First-principles data

Formula & Symmetry & Case & Functional & Remark & Result \\
\hline
hexagonal Nb$_{2}$ZrN$_{3}$ & No. 187 & - & r2SCAN+rVV10 & - & density of states within about 0.4 eV of the Fermi level 0.292 states/eV per atom \\
Ga2BiSbO8 & Cmmm & neutral Bi vacancy, 48-atom cell & HSE06 & doubtful: the result may have an error that comes from the set-up or the analysis & computed widest gap near the Fermi level 0.685 eV \\
cubic Ni$_{3}$Rh & No. 221 & (111) surface, 8.2 Å slab & rVV10 & doubtful & density of states within about 0.2 eV of the Fermi level 1.747 states/eV per atom \\
trigonal TlPdY & No. 157 & neutral Pd-on-Tl antisite defect, 27-atom simulation cell & r2SCAN & - & mean outward shift of the defect site's first shell of neighbours 0.012 Å; largest shift of a host atom 0.134 Å \\
trigonal GaInNAs & No. 156 & (11-20) surface, 3.8 Å slab & WC & - & ionization energy 5.3 eV \\
Sn2Si3 & Cm & Sb substituting for Sn (site 1 of 4), 1 in 12 & r2SCAN & - & substitution energy 0.7 eV \\
triclinic Cu$_{13}$Au$_{2}$ & No. 2 & (001) surface, 11.0 Å slab & AM05 & doubtful: it includes the strain energy of another functional's geometry & surface energy 2.0 J/m² \\
orthorhombic magnesium germanium nitride & No. 33 & substitutional Ga on the Mg site, 1/8 substitution & r2SCAN & - & lattice constant a 5.531 Å; lattice constant b 6.591 Å; lattice constant c 5.197 Å; mean distance from the doped site to its 4 nearest neighbours 2.001 Å; change in volume per atom 0.889 % \\
tetragonal Hf$_{2}$Ba$_{3}$O$_{7}$ & No. 139 & substitutional Sc on the Hf site, 1/4 substitution & r2SCAN & - & largest spin moment on one atom 0.166 μB \\
trigonal IrLa$_{2}$ & No. 164 & (10-10) surface, 3.6 Å slab & PBEsol & - & density of states within about 0.2 eV of the Fermi level 1.783 states/eV per atom \\
rhombohedral Al$_{2}$Mo$_{5}$Ti & No. 166 & substitutional Ga on the Al site, 1/8 substitution & optB86b-vdW & - & density of states within about 0.4 eV of the Fermi level 1.127 states/eV per atom \\
orthorhombic InBiSe$_{3}$ & No. 62 & (100) surface, 9.8 Å slab & WC & - & ionization energy 6.0 eV \\
rhombohedral CuCoLa$_{2}$O$_{6}$ & No. 148 & neutral interstitial O, 40-atom simulation cell & PBEsol & - & largest shift of a host atom 0.630 Å \\
tetragonal Cu$_{2}$Sr$_{3}$O$_{7}$ & No. 139 & substitutional Ba on the Sr site (9-fold site), 1/12 substitution & rev-vdW-DF2 & doubtful: it includes the strain energy of another functional's geometry & substitution energy 0.5 eV \\
tetragonal In$_{5}$Zr$_{4}$Sc & No. 123 & - & PET-OMat-S (machine-learned potential) & - & volume 22 Å³ per atom \\
monoclinic ZnCd$_{5}$Se$_{4}$Te$_{2}$ & No. 8 & neutral Se vacancy (site 1 of 4), 36-atom simulation cell & HISS+SOC & - & computed widest gap near the Fermi level 1.884 eV; computed gap between filled and empty levels 1.884 eV \\
In4Bi & C2/m & (010) surface, 9.4 Å film & r2SCAN & doubtful: it includes the strain energy of another functional's geometry & surface energy 0.3 J/m² \\
Ta3PbS6 & P63/mcm & Sb substituting for Ta (site 1 of 2), 1 in 12 & rev-vdW-DF2 & doubtful: it includes the strain energy of another functional's geometry & substitution energy 4.5 eV \\
Ti3In & Pm-3m & (111) surface, 7.1 Å film & HSE03 & doubtful: it includes the strain energy of another functional's geometry & surface energy 1.8 J/m² \\
Ta10W & C2/m & (100) surface, 5.8 Å film & HSE06 & - & computed band gap 0.0 eV \\
tetragonal MoTa$_{2}$ & No. 139 & - & r2SCAN & - & volume 17 Å³ per atom \\
trigonal Ga$_{4}$In$_{4}$S$_{3}$Se$_{5}$ & No. 156 & neutral In vacancy (site 4 of 4), 48-atom simulation cell & rVV10 & - & mean outward shift of the defect site's first shell of neighbours -0.078 Å; largest shift of a host atom 0.960 Å \\
Fr4RbBr5 & Immm & (001) surface, 12.8 Å film & PBEsol & - & electron affinity 2.0 eV \\
tetragonal Ni$_{2}$Co$_{2}$Fe$_{3}$Mn$_{3}$ & No. 99 & substitutional Cu on the Ni site (site 1 of 2), 25% Cu doping & PBEsol & doubtful & lattice constant a 2.438 Å; lattice constant c 17.64 Å; mean distance from the doped site to its 12 nearest neighbours 2.495 Å; change in volume per atom 1.017 % \\
tetragonal Ga$_{3}$In$_{2}$N$_{5}$ & No. 119 & neutral interstitial Ga, 50 atoms per supercell, pure elements as reference & r2SCAN+D3(BJ) & - & formation energy 5.8 eV \\
rhombohedral Y$_{2}$CI$_{2}$ & No. 166 & 2D sheet, layer count 1 & r2SCAN+D3(BJ) & - & ionization energy 5.3 eV \\
tetragonal lithia & No. 136 & (101) surface, 10.0 Å slab & optB88-vdW & - & surface energy 1.0 J/m² \\
Ti8Al2CN3O2 & Cm & - & r2SCAN+rVV10 & doubtful: it includes the strain energy of another functional's geometry & formation energy -1.8 eV per atom \\
GaPSe4 & P-42c & Sn substituting for Ga, 1 in 4 & evGW@r2SCAN & doubtful & computed widest gap near the Fermi level 1.065 eV \\
Ni5Cu7 & Pmm2 & - & PBEsol & - & density of states within about 0.4 eV of the Fermi level 1.025 states/eV per atom; spin polarisation near the Fermi level -17.74 %; largest spin moment on one atom 0.379 μB \\
tetragonal CoTiSi & No. 129 & neutral Co vacancy, 24 atoms per supercell, pure elements as reference & PBEsol & - & formation energy 2.3 eV \\
tetragonal TiSn$_{2}$O$_{4}$ & No. 135 & substitutional Ta on the Ti site, 1/4 substitution & r2SCAN+rVV10 & doubtful & net spin moment of the cell 0.500 μB; largest spin moment on one atom 0.471 μB \\